DFT results

## Ca2Co2BSi (Immm, No. 71)
TASK results
DOS near E_F (about ±0.2 eV): 0.427 states/eV per atom

## LaAuSb (lanthanum gold antimonide) (P63mc, No. 186)
AM05 results
DOS near E_F (about ±0.2 eV): 0.709 states/eV per atom

## Sn2Ge3Si3 (Cmm2, No. 35)
DFT-r2SCAN results
DOS near E_F (about ±0.2 eV): 0.011 states/eV per atom
G_VRH: 48.13 GPa
aggregate Young's modulus Y (VRH): 117.3 GPa
Hill-averaged Poisson ratio: 0.219
calculated Vickers hardness (empirical relation): 7.267 GPa
longitudinal sound velocity v_l (polycrystalline): 5.410 km s⁻¹

## Zr3S4Te2 (P-3m1, No. 164), under 6 GPa
LDA+SOC results
DOS near E_F (about ±0.2 eV): 0.285 states/eV per atom

## MnSc2O (manganese scandium oxide) (R3m, No. 160)
DFT-PBEsol results
DOS near E_F (about ±0.2 eV): 0.669 states/eV per atom
average v_F: 2.856 10⁵ m/s
spin polarization P close to the Fermi level: -22.35 %
G_VRH: 62.51 GPa
aggregate Young's modulus Y (VRH): 156.0 GPa
elastic stiffness c11: 197.3 GPa

## Y4ZrCu (P4/mmm), on the lattice of Sc4ZrCu
r²SCAN+SOC results
DOS near E_F (about ±0.2 eV): 1.013 states/eV per atom

## AgRu2 intermetallic (P63/mmc, No. 194)
DFT-r2SCAN results
DOS near E_F (about ±0.2 eV): 1.062 states/eV per atom
intraband plasma frequency ω_p (isotropic average): 6.404 eV
ω_p (basal plane): 6.930 eV
Drude ħω_p (c-axis component): 5.194 eV
orientationally averaged ρλ figure of merit: 6.324 10⁻¹⁶ Ω m²
(ρλ)_ab: 5.115 10⁻¹⁶ Ω m²

## Cu2SnSb2 (R-3m)
DFT-r2SCAN results
DOS near E_F (about ±0.2 eV): 0.472 states/eV per atom

## NiAgIn intermetallic (F-43m, No. 216)
WC results
DOS near E_F (about ±0.2 eV): 0.527 states/eV per atom
average v_F: 7.382 10⁵ m/s

## Ta2P3 (tantalum phosphide) (P-6m2, No. 187)
mBEEF results
DOS near E_F (about ±0.2 eV): 0.633 states/eV per atom

## CoB (cobalt boride) (Pnma, No. 62), -0.8% isotropic strain within the (001) plane
DFT-r2SCAN results
DOS near E_F (about ±0.2 eV): 0.173 states/eV per atom
energy relative to the unstrained structure: 1.548 meV atom⁻¹
average in-plane stress (tensile positive): -4.342 GPa

## ZrVNbN3 (zirconium vanadium niobium nitride) (P3m1, No. 156)
vdW-DF3-opt1 results
DOS near E_F (about ±0.2 eV): 0.600 states/eV per atom